| Crystal | System | Theory | Remark | Result |
|---|---|---|---|---|
| α-cristobalite SiO2(101) slab with 4.9 single Si–OH groups per square nanometer of surface | reaction Sn-O-H* + InMe3 → Sn-O-InMe2* + CH4 (next cycle's ligand exchange; following O-H* + SnCl4 → O-SnCl3* + HCl and then O-SnCl3* + H2O → O-SnCl2(OH)* + HCl and then O-SnCl2(OH)* + H2O → O-SnCl(OH)2* + HCl and then O-SnCl(OH)2* + H2O → O-Sn(OH)3* + HCl; the grafted Sn is bonded to one O and one OH of the surface), 1.63 nm² cell | r2SCAN+rVV10 | other bonds change too; the starting surface has a lower form; charges from the smooth valence density | Bader partial charge q of the O reaction center in the transition state -1.23 e; Bader partial charge q of the H reaction center in the transition state 0.47 e; Bader partial charge q of the In reaction center in the transition state 1.32 e; Bader partial charge q of the C reaction center in the transition state -0.46 e |
| hydroxylated (0001) surface of hexagonal La2O3 with 10.0 OH groups per nm² | reaction O-H* + O-La(C5H5)2* → (O)2La(C5H5)* + CpH (later ligand exchange; following O-H* + LaCp3 → O-La(C5H5)2* + CpH; the grafted La is bonded to one O and two OH of the surface), 1.20 nm² cell | r2SCAN+rVV10 | - | Bader charge of reacting O (TS) -1.33 e; Bader charge of reacting H (TS) 0.29 e; Bader charge of reacting La (TS) 2.05 e |
| clean (110) surface of Ta | reaction H2O → OH* + H* (dissociative adsorption), 1.23 nm² cell | r2SCAN+rVV10 | - | Bader charge of reacting O (TS) -1.29 e; Bader charge of reacting H (TS) 0.35 e |
| hydroxylated monoclinic HfO2(001), with 7.6 bridging OH per nm² | reaction O-H* + O-AlMe2* → (O)2AlMe* + CH4 (later ligand exchange; following O-H* + AlMe3 → O-AlMe2* + CH4; the grafted Al is bonded to two O and one OH of the surface), 1.06 nm² cell | r2SCAN+rVV10 | charges from the smooth valence density | Bader partial charge q of the O reaction center in the transition state -1.34 e; Bader partial charge q of the H reaction center in the transition state 0.44 e; Bader partial charge q of the Al reaction center in the transition state 2.42 e; Bader partial charge q of the C reaction center in the transition state -0.52 e |
| 4H-SiC(0001) fully terminated by OH on the top-layer Si atoms, one per atom | reaction O-H* + InMe3 → O-InMe2* + CH4 (first ligand exchange), 0.98 nm² cell | r2SCAN+rVV10 | on the hexagonally stacked one of this polytype's two terraces; charges from the smooth valence density | Bader partial charge q of the O reaction center in the transition state -1.50 e; Bader partial charge q of the H reaction center in the transition state 0.55 e; Bader partial charge q of the In reaction center in the transition state 1.40 e; Bader partial charge q of the C reaction center in the transition state -0.44 e |